Computed values

r2SCAN+rVV10 gives polar orthorhombic (Pca21) HfO₂ with N on 1.56% of the anion sites and H on 1.56% of the anion sites (stress-free, Hf32O62NH cell) (remark: not checked against measurements) a unit-cell dimension a of 5.228 Å, a lattice constant b of 5.017 Å and a unit-cell dimension along the c axis of 5.050 Å.
r2SCAN+rVV10 predicts that a (001) superlattice of rock-salt MgO and BeO (2 and 1 cation planes in turn, stress-free, space group Cm, pseudocubic axes a ≤ b) (remark: not checked against measurements; the rock-salt cell is probably only metastable; functionals give different forms of the rock-salt cell) has a length of lattice vector a of 4.071 Å, a lattice parameter b of 4.071 Å, a length of lattice vector c of 4.390 Å, a V/f.u. of 18.16 Å3 and a greatest deviation of any interaxial angle from 90° of 1.7 degrees.
r²SCAN gives aluminum-substituted ZrO₂ in the ferroelectric o-phase (Pca21) with a cation doping level of 12.5%, a compensating vacancy concentration of 3.12% of O sites and sequential dopant filling of adjacent (001) cation layers (stress-free, Zr28Al4O62 cell) (remark: not checked against measurements; the polar phase is strongly distorted) a unit-cell dimension a of 5.275 Å, a lattice constant b of 5.045 Å and a unit-cell dimension along the c axis of 5.059 Å.
r2SCAN+rVV10 gives layered hexagonal (held flat) GaN with Gd on 33.3% of the cation sites (clamped to the wurtzite phase's (0001) plane at +1% biaxial strain, one quasi-random Ga32Gd16N48 cell) (remark: not checked against measurements) a unit-cell dimension a of 3.438 Å and a unit-cell dimension along the c axis of 5.197 Å.
PBEsol predicts that cubic aluminum antimonide (AlSb) (F4̄3m, #216) has a length of lattice vector a of 6.158 Å. In experiments on it, a = 6.136 Å (zincblende, 298 K).
LDA gives sphalerite-type BeO with Zn occupying 50% of the cation sublattice (stress-free, one quasi-random Be24Zn24O48 cell) (remark: not checked against measurements) a unit-cell dimension a of 4.123 Å.
r2SCAN+rVV10 gives Ca-doped layered hexagonal ZnS (25% of cation sites, layers held flat) (stress-free, one quasi-random Zn36Ca12S48 cell) (remark: not checked against measurements) a unit-cell dimension a of 4.139 Å and a unit-cell dimension along the c axis of 5.712 Å.
r2SCAN+rVV10 gives AlN, layered hexagonal, buckling suppressed by constraint, cation-site dopants Zn (8.33%) and Hf (8.33%) (clamped to the wurtzite phase's (0001) plane at -2% biaxial strain, one quasi-random Al40Zn4Hf4N48 cell) (remark: not checked against measurements) a unit-cell dimension a of 3.098 Å and a unit-cell dimension along the c axis of 4.663 Å.
r2SCAN+rVV10 gives layered hexagonal (held flat) AlN with Mg on 16.7% of the cation sites and Hf on 16.7% of the cation sites (clamped to the wurtzite phase's (0001) plane at -1% biaxial strain, one quasi-random Al32Mg8Hf8N48 cell) (remark: not checked against measurements) a unit-cell dimension a of 3.203 Å and a unit-cell dimension along the c axis of 4.565 Å.
RPBE predicts that orthorhombic AlNi₂Lu₂ (Immm, #71) has a length of lattice vector a of 4.1549 Å, a lattice parameter b of 5.3778 Å and a length of lattice vector c of 8.2783 Å.
PBEsol gives zinc blende ZnO with Na on 8.33% of the cation sites and Sc on 8.33% of the cation sites (stress-free, one quasi-random Zn40Na4Sc4O48 cell) (remark: not checked against measurements) a unit-cell dimension a of 4.601 Å.
LDA predicts that rock-salt GaN co-doped with 2.08 at.% Li and 4.17 at.% Si (cation basis) (stress-free, one quasi-random Ga45Si2LiN48 cell) (remark: not checked against measurements) has a unit-cell dimension a of 4.172 Å.
r2SCAN+rVV10 predicts that rock-salt AlN co-doped with 12.5 at.% Li and 25 at.% Hf (cation basis) (stress-free, one quasi-random Al30Hf12Li6N48 cell) (remark: not checked against measurements) has a unit-cell dimension a of 4.234 Å.
HSE06 gives C-substituted o-Hf₀.₅Zr₀.₅O₂ (Pca2₁, polar) with C on 1.56% of anion sites and compensating vacancies on 1.56% of O sites (stress-free, one quasi-random Hf16Zr16CO62 cell) (remark: not checked against measurements) a unit-cell dimension a of 5.236 Å, a lattice constant b of 5.064 Å and a unit-cell dimension along the c axis of 5.091 Å.
LDA predicts that Pca2₁ HfO₂ with Sr on 3.12% and Mo on 3.12% of the cation sites (stress-free, one quasi-random Hf30SrMoO64 cell) (remark: not checked against measurements) has a unit-cell dimension a of 5.193 Å, a lattice constant b of 4.991 Å and a unit-cell dimension along the c axis of 5.014 Å.
PBEsol gives rock salt AlN with Be on 12.5% of the cation sites and Zr on 12.5% of the cation sites (stress-free, one quasi-random Al36Be6Zr6N48 cell) (remark: not checked against measurements) a unit-cell dimension a of 4.134 Å.